First-principles data

Crystal; Space group; Method; Remark; Result
MgMnTe4; P21/c; r2SCAN+rVV10; -; "manganese 3d occupation number per atom 5.4; mean energy of the filled manganese 3d states measured from the valence band edge -3.56 eV; tellurium 5s occupation number per atom 1.9; mean energy of the filled tellurium 5s states measured from the valence band edge -11.63 eV; tellurium 5p occupation number per atom 4.6; mean energy of the filled tellurium 5p states measured from the valence band edge -3.23 eV"
C11H10CdN2O5; P-1; HSE06; -; "calculated minimum direct band gap 4.15 eV; calculated band gap in the presence of spin-orbit coupling 4.15 eV"
C8H2I3NO4Pb; P31; r2SCAN+rVV10; -; C15 -1.5 GPa
La2RuSn4; Amm2; r2SCAN; -; density of states at the Fermi level 0.72 per eV per atom
Sr2RhPtGa4; Amm2; r2SCAN; -; "unscreened Drude plasma frequency ħω_p 4.29 eV; minimum unscreened plasma energy over polarizations 3.18 eV; lowest plasmon energy 13.01 eV; −Re(ε)/Im(ε) at a wavelength of 633 nm 0.69; solar energy absorption of an opaque layer 40 %; daylight transmittance of a 10 nm film 42 %"
Zr2Pd2Au; Cmcm; r2SCAN; metallic, and in good metals electrons carry most of the heat; "K/G 3.02; longitudinal acoustic velocity 4.49 km s⁻¹; shear wave velocity 2.15 km s⁻¹; mean acoustic wave velocity 2.42 km s⁻¹; Debye characteristic temperature 273 K; theoretical minimum κL 0.70 W/(m·K)"
otavite (cadmium(II) carbonate); -; r2SCAN; -; "⟨q_Bader⟩(Cd) 1.45 e; ⟨q_Bader⟩(C) 2.37 e; ⟨q_Bader⟩(O) -1.27 e"
palladium(II) sulfite; P21/m; r2SCAN+rVV10; -; "band gap pressure coefficient -21.5 meV/GPa; calculated band gap volume deformation potential 0.64 eV; calculated aV (lowest direct gap) -0.16 eV; incompressibility K 29.9 GPa"
Ba5YO6; C2/m; r2SCAN; -; "unscreened Drude plasma frequency ħω_p 2.55 eV; minimum unscreened plasma energy over polarizations 2.05 eV; lowest plasmon energy 1.54 eV; transparency window width above the plasmon energy 2.73 eV; solar energy absorption of an opaque layer 71 %; daylight transmittance of a 10 nm film 97 %"
Ta12Sn3Bi; Pmmm; r2SCAN; -; "real part of the dielectric function at 633 nm 5.8; imaginary part of the dielectric constant at a wavelength of 633 nm 28"
Ca3Au2Zn; Pnma; r2SCAN; -; worst-axis resistivity scaling figure of merit ρ0 × λ 38.2 ×10⁻¹⁶ Ω m²
K3YU2O9; P-3m1; r2SCAN; -; "in-plane (ab) hole effective mass 2.7 m0; c-axis hole effective mass 1.8 m0"